DFT results

TaB2 [P6/mmm], F migration by the interstitial mechanism, in the fastest direction, within the (001) plane, under 1 bar of F2, as if the solution stayed dilute and no compound formed; RPBE + harmonic transition-state theory on rescaled r²SCAN geometries and vibrations (remark: not checked against measurements; the real crystal is probably full of vacancies, unlike this ideal one); log10 P (permeability in atoms/m/s, T = 100 °C): -37.3; log10 P (permeability in atoms/m/s, T = 400 °C): -12.9; log10 P (permeability in atoms/m/s, T = 800 °C): -1.5
cubic Co [Fm-3m], P diffusing interstitially, ferromagnetic state, at 1 bar PH3 and 1 bar H2, dilute-solution approximation, ignoring compound formation; RPBE + harmonic transition-state theory (remark: not checked against measurements); log10 P (permeability in atoms/m/s, T = 100 °C): -8.7; log10 P (permeability in atoms/m/s, T = 400 °C): 5.8; log10 P (permeability in atoms/m/s, T = 800 °C): 12.7
cubic CoAl [Pm-3m], Br diffusing interstitially, p(HBr) = p(H2) = 1 bar, assuming a dilute solution and no compound formation; r²SCAN + harmonic transition-state theory (remark: not checked against measurements; run without spin, though r2SCAN would give the crystal moments; the small cell strains the interstitial, raising its energy; the small cell strains the saddle, raising its energy); log10 P (permeability in atoms/m/s, T = 100 °C): -139.7; log10 P (permeability in atoms/m/s, T = 400 °C): -69.9; log10 P (permeability in atoms/m/s, T = 800 °C): -37.5
cubic RuTi [Pm-3m], F diffusing interstitially, P_F2 = 1 bar, hypothetical dilute solution with compound formation suppressed; RPBE + harmonic transition-state theory on rescaled r²SCAN geometries and vibrations (remark: not checked against measurements); log10 P (permeability in atoms/m/s, T = 100 °C): -4.3; log10 P (permeability in atoms/m/s, T = 400 °C): 5.5; log10 P (permeability in atoms/m/s, T = 800 °C): 10.2